DFT results

When Au₃Zn₇Cu (#8) is calculated with BLYP (remark: doubtful: it includes the strain energy of another functional's geometry), the alloy formation enthalpy from the C2/m parent compounds Au₃Cu₈ and Au₃Zn₈ is -31.39 meV per atom.